Ti4CuAl3 (R3m) by EAM (force field) => bulk modulus B 79 GPa